Computed values

## bare (0001) face of ruthenium, reaction MoCl5 → MoCl4* + Cl* at a full inhibitor layer of aniline (bound by aniline → C6H6N* + ½ H2; 1.9 per nm²), less one molecule per cell,, 10 Pa gas pressure, 1.57 nm² cell
transition-state theory on rev-vdW-DF2//r2SCAN+rVV10 results
remark: not checked against measurements; an unconfirmed saddle; other bonds change too; with estimated vibrations
Arrhenius activation energy of the surface reaction starting from the adsorbed state at 400 °C: 0.17 eV
log10 k_fwd (k_fwd in s⁻¹, adsorbed reactant) at 400 °C: 12.0
log10(r_fwd / s⁻¹) per site at 400 °C, reverse reaction neglected: 4.1

## indium zinc oxide (amorphous, 1 In per 5 Zn), In atom (bonded to 5 O; 3.35 Å from the defect) at an O vacancy (charge 0; the missing O was bonded to 4 Zn; nearest metals Zn at 1.5 Å, Zn at 1.8 Å, Zn at 2.0 Å, Zn at 2.4 Å and Zn at 3.2 Å)
r²SCAN results
remark: such values missed their lab check, which had only other elements; a learned potential made the glass
¹¹⁵In NMR quadrupolar coupling parameter C_Q: 125 MHz
EFG asymmetry parameter η: 0.46

## the aqueous oxidation of the Ge-Si bond of Ge(SiH3)(OH)2-SiH3 (a cluster model of SiGe) by H2O2, 6 further explicit waters, etchant at 1 mol/L, multistep oxidation
ωB97M-V/SMD//B3LYP-D4 results
remark: this method missed its lab check; no saddle was found, so a constrained structure stands in for it
electronic energy of TS2 (Ge-Si bond cleavage) relative to the separated reactants: 0.6 kJ/mol

## Y in place of Hf paired with a vacancy of O at the 180° domain wall on (100) in polar orthorhombic (Pca21) HfO2, with the tetragonal pattern kept and the polar layers in register, charge +1, defect at (0.5, 0, 0.5) and (0.25, -0.25, 0.75) of the non-polar parent's cell, 3-fold O site, one defect per 51 Å² of wall
HSE06 on r2SCAN+rVV10 geometries results
remark: not checked against measurements; uncorrected for its images' field, which can attract the wall
absolute energy difference between the two domains: 0.127 eV

## amorphous GeO2, reaction Ge-O + H2O → Ge-OH + H-O of one molecule with one Ge-O bond, at one 1.77 Å bond picked for a low transition state and for a low product, with the attacked Ge bonded to 4 O, and the leaving O to 2 Ge at an angle of 114° to the bond
PBE0-D3(BJ) on r2SCAN+rVV10 geometries results
remark: the same calculation in r2SCAN+rVV10 missed its lab check on reaction energies; a learned potential made the glass
E(product) − E(empty glass) − E(free molecule): -0.73 eV

## perovskite CaTiO3 with 3 Ti replaced by Zr in a supercell of 8 formula units, single stress-free SQS, space group P1, pseudocubic axes a ≤ b ≤ c, single-domain response at 0 K and constant strain
PBEsol results
remark: the same calculation in r2SCAN+rVV10 missed its lab check; the cell is polar, so this may be a frozen ferroelectric's response; r2SCAN+rVV10 overestimates undoped CaTiO3's permittivity
mean static relative permittivity: 67.9
static ε_r (E ∥ a): 82.1
static relative permittivity along the b axis: 72.2
static k value in the c direction: 49.3

## InGaZnO4 (P2/m), N on O's site, with its cations ordered, on the O site with 2 Ga + 2 Zn neighbours at a mean 1.99 Å, net spin 2 μB at charge +1 and 1 μB at charge 0, in a metastable form at charge 0
HSE06 + one-dimensional multiphonon theory results
remark: one charge is never the lowest (negative U); from an extrapolated curve; such values missed their lab check badly, and real capture can be far faster
direct non-radiative multiphonon capture cross-section for holes at room temperature, defect initially in charge state 0: 3.5e-15 cm²
direct non-radiative multiphonon capture cross-section for holes at 150 K, defect initially in charge state 0: 5.4e-15 cm²
direct non-radiative multiphonon capture cross-section for holes at 450 K, defect initially in charge state 0: 2.6e-15 cm²
hole trapping coefficient at room temperature via direct multiphonon emission, trap charge state 0 prior to capture: 2.9e-08 cm³/s
apparent activation energy E_σ for hole capture at charge 0, from the cross-section near 300 K: -0.02 eV

## SiH3N(CH3)2 adsorbed on Ni/Si-terminated NiSi(111) precovered with 2.6 Si per nm², 1.16 nm² cell
rev-vdW-DF2 results
remark: this method missed its lab check on clean surfaces
E_ads (negative if bound): -0.90 eV